Computed values

methylated amorphous SiO2 (a model of SiOCH), with 2.8 Si-CH3 and 1.4 OH per nm², reaction [C4H9O3P]H* + Ru(EtCp)(dmpd) → [C4H9O3P]Ru(EtCp)* + Hdmpd (Ru(EtCp)(dmpd) = (2,4-dimethylpentadienyl)(ethylcyclopentadienyl)ruthenium) at a full inhibitor layer of butylphosphonic acid (bound by BuPO3H2 + OH* → PC4H10O3* + H2O; 0.7 per nm²), 1.45 nm² cell, gas at 10 Pa by transition-state theory on r²SCAN+rVV10 (remark: not checked against measurements; one patch of a glass that a learned potential made; the slab may have a lower form; with estimated vibrations) => Arrhenius activation energy of desorption of the gaseous product (250 °C) 0.89 eV, log10 of the prefactor of desorption of the gaseous product in s⁻¹ (250 °C) 19.7, log10 of the rate constant of desorption of the gaseous product in s⁻¹ (250 °C) 11.1